With r²SCAN+rVV10, we obtain for the band of the symmetric C-H stretch of CH2 bonded to C and O (3 modes per cell) at the reacting site after the step O-H* + Si(OEt)4 → O-Si(OEt)3* + EtOH on a-InGaZnO$_4$ (6.9 OH/nm²) (simulation cell of 1.2 nm²) (remark: not checked against measurements; one small patch, and a learned potential made the glass; the product may have lower forms) an IR intensity per cell from the dynamic dipole normal to the surface of 19 km/mol. Calculations on an O atom (bonded to 2 Si at 1.59 to 1.60 Å with an angle of 139°; 4.8 Å from the defect's centre; 3.5 Å into the amorphous SiO2 from the interface at the C face (000-1) of 4H-SiC) at an O vacancy (charge 0; 4.3 Å into the amorphous SiO2 from the interface at the C face (000-1) of 4H-SiC) in a stack of nitrided SiO2 on the polar faces of 4H-SiC with r²SCAN ΔSCF on HSE06 geometries (remark: atoms' shifts narrowly missed their lab check; one small model of the interface) yield a change in the same atom's O 1s binding energy on introducing the defect of -0.01 eV. With optB86b-vdW, we obtain for a ZrSSe/SnSe$_2$ van der Waals bilayer in AbC AbC stacking, upper ZrSSe layer with Se facing SnSe$_2$, S facing vacuum and Zr in between (stacking listed bottom to top, anions in uppercase, layers strained to a common in-plane lattice constant) (remark: not checked against measurements; sensitive to the choice of valence shells) a spacing of the atomic planes bounding the van der Waals gap of 2.982 angstrom. With HSE06 on r²SCAN geometries, we obtain for a Ga atom (neighbours O at 1.85, 1.87 and 1.89 Å; nearest metal Zn at 2.89 Å; 1.78 Å from the defect) with the most spin in its sphere at an O vacancy with one H 3.6 Å away (charge 0; as H on metal; the missing O was bonded to 3 In and 1 Ga; the metals nearest to the vacant site are Zn at 1.7 Å, Ga at 1.8 Å, In at 2.5 Å, Zn at 2.9 Å and Zn at 3.5 Å) in amorphous 3:1:2 indium-gallium-zinc oxide (remark: a learned potential made the glass; this form is never the stable one in HSE06) a local s spin magnetization inside the PAW sphere of 0.085 electrons, a spin-up minus spin-down p occupancy of the atom's PAW sphere of 0.097 electrons and a d spin density integrated over the atom's PAW sphere of 0.013 electrons. Calculations on a single Ru adatom on Cu(100) with Co in a quarter of its top layer with transition-state theory on RPBE with PBEsol's prefactor (remark: not checked against measurements; the added element's arrangement is assumed; the prefactor is assumed, and may be tenfold off) yield an exchange rate per path with a surface atom at 25 °C of 1400 s⁻¹, an exchange rate per path with a surface atom at 100 °C of 110000 s⁻¹, an exchange rate per path with a surface atom at 250 °C of 1.7e+07 s⁻¹ and an exchange rate per path with a surface atom at 400 °C of 2.7e+08 s⁻¹. With binary-encounter-Bethe (BEB) theory on G0W0 levels//ωB97X-D3(BJ), we obtain for gaseous AlMe2(NSi2H6) (name: (disilylamido)dimethylaluminium) (remark: not checked against measurements) a Maxwellian-averaged ionization rate coefficient at an electron temperature of 2 eV of 4.5e-16 m³/s, a Maxwellian-averaged ionization rate coefficient at an electron temperature of 3 eV of 4.1e-15 m³/s, a Maxwellian-averaged ionization rate coefficient at an electron temperature of 5 eV of 2.9e-14 m³/s and a Maxwellian-averaged ionization rate coefficient at an electron temperature of 10 eV of 1.5e-13 m³/s. Calculations on interstitial C next to interstitial H in 4H-SiC (P63mc) (net spin 1 μB at charge 0 and 0 μB at charge -1, in a metastable form at charge -1) with HISS (remark: such barriers missed their lab check, and real ones can be far lower) yield a classical electron capture barrier at charge 0 from the configuration coordinate diagram of 0.02 eV and an electron capture barrier from Marcus theory (initial charge state 0) of 0.02 eV. With HSE06, we obtain for a pair made of aluminum replacing gallium and boron replacing gallium in wurtzite GaN (P6$_3$mc) (charge +1, spin 1/2, about Cs symmetry, nucleus: N with 1 Al at 1.89 Å and 3 Ga at 1.95 to 1.96 Å, 2.89 Å from the atom with the most spin) a site-projected net spin of p character (PAW sphere) of 0.030 electrons. Calculations on random substitution of molybdenum by niobium in Mo (Im$\bar{3}$m) (N$_{defects}$/N$_{sites}$ = 25.0/100) with r²SCAN on PBEsol geometries yield a rough proportion of the projected density of states (PDOS) at the Fermi energy due to molybdenum of 76 % and a rough proportion of the projected density of states (PDOS) at the Fermi energy due to niobium of 24 %. With rev-vdW-DF2, we obtain for atomic F on the Si-terminated hexagonal MoSi2(10-11) surface (1.4 F/nm², most stable site) (remark: this method missed its lab check on pure metals) a chemisorption energy of F relative to HF(g) − ½ H$_2$(g), negative if exothermic of -1.23 eV. Calculations on the gas-phase insertion TaH3Cp2 + SiH2 → TaH2(SiH3)Cp2 with ωB97M-V//ωB97X-D3(BJ) yield a κ$_{Eckart}$ (highest TS, 100 °C) of 1, a κ$_{Eckart}$ (highest TS, 200 °C) of 1, a κ$_{Eckart}$ (highest TS, 300 °C) of 1 and a κ$_{Eckart}$ (highest TS, 400 °C) of 1. Calculations on cadmium replacing tantalum in TaN (P$\bar{6}$2m) (lowest-energy inequivalent site, rich limits bounded by the elemental phases or spontaneous vacancy formation, competing compounds not considered) with PBEsol on r²SCAN geometries (remark: not checked against measurements; may not be converged with the cell's size) yield a Cd impurity formation energy in the Ta-rich limit, referenced to bulk Cd of 4.17 eV and a Cd impurity formation energy in the N-rich limit, referenced to bulk Cd of 1.48 eV. With HSE06-D3(BJ)//r²SCAN+rVV10, we obtain for the etch step (*Ge)(*GeH)2Ge(OH) + H2O(g) + H2O(g) → (*Ge)(*GeH)Ge(OH)2 + *GeH2 + H2O(g) (H2O breaking the Ge-Ge chain bond, with a second H2O as the proton's relay) on Ge(110) with a monolayer of H (one on each outermost Ge atom) (in-plane cell area of 1.36 nm²) (remark: its k-points omit Γ, so the gap may be too wide) a calculated gap between the highest occupied and lowest unoccupied levels of the thin slab before reaction, including surface states of 2.47 eV, a highest occupied level of the slab relative to the vacuum level before reaction of -5.30 eV, a lowest unoccupied level of the slab relative to the vacuum level before reaction of -2.84 eV, a calculated E$_{gap}$ (thin slab, incl. surface states, TS) of 2.28 eV, a calculated band gap E$_g$ of the thin slab after reaction (surface states included, any gas-phase product removed) of 2.39 eV and a position of the slab's highest occupied electronic level after the step and loss of any gaseous product (vacuum level set to zero) of -5.21 eV. With r²SCAN+rVV10, we obtain for the etch step *Al + *OH + HI(g) → *Al-I + H2O(g) (HI turning OH into H2O) on hydroxyl-covered α-phase Al$_2$O$_3$(0001), terminal OH 5.1 nm⁻², bridging OH 5.1 nm⁻² (in-plane cell area of 1.37 nm²) (remark: the saddle covers only a later part of the step; the saddle may be that of another motion; charges from the smooth valence density) a Bader charge on the reacting Al in the TS of 2.48 e, a Bader charge on the reacting O in the TS of -1.43 e, a Bader charge on the reacting I in the TS of -0.64 e and a Bader charge on the reacting H in the TS of 0.64 e. With PW6B95-D3(BJ)//ωB97X-D3(BJ), we obtain for the gas-phase abstraction Ru(cymene)(chd) + OH → Ru(cyclo[CH2CHCHCHCHCH])(cymene) + H2O (chd: 1,3-cyclohexadiene, cymene: p-cymene) (remark: the same calculation in ωB97M-V missed its lab check on transition metals' reaction enthalpies) a H(products) − H(reactants) at 298 K of -138.2 kJ/mol. With transition-state theory on r²SCAN+rVV10, we obtain for the etch step *IrO2 + *O → IrO3(g) (the Ir is an adatom, and takes O from the terrace) on Ir(111) with its terrace covered by 8.8 O per nm² (cell area 1.02 nm²) (remark: not checked against measurements; a higher saddle may lie on the way; its electronic state is in doubt; the products lie above the transition state) a log10 of the rate constant of the barrier-crossing step at 25 °C, with k in s⁻¹ of -1.4, a log10 of the rate constant of the barrier-crossing step at 250 °C, with k in s⁻¹ of 4.8 and a log10 of the rate constant of the barrier-crossing step at 600 °C, with k in s⁻¹ of 8.1.